With r²SCAN, we obtain for monoclinic KAlSe2 [C2/c, no. 15] a volume of 30 Å³/atom.
Calculations on a Bi_P center in orthorhombic Ag3PS4 [Pmn21, no. 31] (1 in 4) with GGA-PBEsol yield a substitution energy of 1.6 eV.
With GGA-PBEsol, we obtain for a neutral V_Ca center in tetragonal BaCaMgAu2 [I-4m2, no. 119] (25-atom cell) a density of states within about 0.4 eV of the Fermi level of 0.584 states/eV per atom.
Calculations on the rhombohedral CsAuF6 (11-20) surface [R-3m, no. 166] (8.1 Å film) with HSE yield a theoretical band gap of 4.8 eV.
Calculations on Zn substituting for Si (site 3 of 3) in Pd4GeSi3 [Pm] (1 in 12) with GGA-PBEsol yield a density of states within about 0.4 eV of the Fermi level of 0.256 states/eV per atom.
With GGA-PBEsol, we obtain for a neutral V_Ni center in hexagonal NiCu [P63/mmc, no. 194] (36-atom cell) a spin polarisation near the Fermi level of -20.48 % and a largest spin moment on one atom of 0.338 μB.
Calculations on W3MoSe3Te5 [P3m1] with DFT-LDA yield a theoretical widest gap near the Fermi level of 0.482 eV and a theoretical gap between filled and empty levels of 0.482 eV.
Calculations on the monoclinic Ag8In3 (1 1 0) surface [C2/m, no. 12] (11.2 Å film) with DFT-LDA (remark: doubtful: it includes the strain energy of another functional's geometry) yield a surface energy of 1.1 J/m2.
With GGA-PBEsol, we obtain for monoclinic MnPd3Pt2 [C2, no. 5] (remark: not the ground state) a bulk modulus of 214 GPa.
Calculations on the trigonal Cu3In2 (0001) surface [P-3m1, no. 164] (10.8 Å film) with r2SCAN+rVV10 yield a surface energy of 1.2 J/m2.
Calculations on a neutral Ga-on-P antisite (site 1 of 3) in Ga4P3As [Cc] (32-atom cell, from the pure elements) with r²SCAN (remark: doubtful) yield a defect formation energy of 2.3 eV.
With PET-OMat-S (machine-learned potential), we obtain for a neutral K interstitial in Rb4KI5 [Immm] (30-atom cell, from the pure elements) a defect formation energy of 0.9 eV.
With DFT-LDA, we obtain for the monoclinic NiCu2Sn4 (0 0 1) surface [C2/m, no. 12] (10.3 Å film) a density of states within about 0.2 eV of the Fermi level of 0.394 states/eV per atom.
Calculations on trigonal Ti2CN [P3m1, no. 156] with HSEsol yield a density of states within about 0.4 eV of the Fermi level of 0.232 states/eV per atom.
With r2SCAN+SOC, we obtain for the cubic TiTaNbIr (1 1 0) surface [F-43m, no. 216] (13.4 Å film) a work function of 4.4 eV.
With DFT-LDA, we obtain for a neutral Ge vacancy in Co2Al2Ge [P-3m1] (30-atom cell) a density of states within about 0.4 eV of the Fermi level of 0.711 states/eV per atom, a spin polarisation near the Fermi level of -14.24 %, a net spin moment of the cell of 2.917 μB and a largest spin moment on one atom of 0.448 μB.